Simulation summary

Compound; Method; Shortest nearest-neighbor distance across the interface [angstrom]; Interfacial dipole [eV]
Ta₂Ni(110) [I4/mcm]/Na₃P(0001) [P6₃/mmc] interface, coincidence cell 2; r2SCAN+rVV10; 2.64; 2.63
Ni₂In₃(0001) [P3̄m1]/InAs(111)A [F4̄3m] interface; r2SCAN+rVV10; 2.23; -0.566
Au(111) [Fm3̄m]/ScTaO₄(110) [P2/c] interface, coincidence cell 2; r2SCAN+rVV10; 2.39; 0.398
P-6m2 WC(10-10) on P-3m1 SrZn2P2(0001), fit 2; r2SCAN+rVV10; 1.85; 0.606
Pm-3m MgAg(111) on R-3m KSmS2(0001); r2SCAN+rVV10; 3.34; 1.68
Cmcm ZrSi2(010) on Pnma SrGd2O4(001); r2SCAN+rVV10; 1.69; 2.29
Ag(100) [Fm3̄m]/Bi₂In₄S₉(100) [P2₁/m] interface; r2SCAN+rVV10; 2.65; -0.573
Bi(011̄2) [R3̄m]/BaHfN₂(001) [P4/nmm] interface; r2SCAN+rVV10; 3.56; 1.90